{"compound": "TaMo₂CN₂", "space_group": "P6̄m2", "method": "PET-OMAD-S (machine-learned potential)", "remark": "without LO-TO splitting", "ω_max(Γ) [cm-1]": 655}
{"compound": "RbYOTe", "space_group": "Pmm2", "method": "MACE-MPA-0 (machine-learned potential)", "remark": "without LO-TO splitting", "ω_max(Γ) [cm-1]": 361}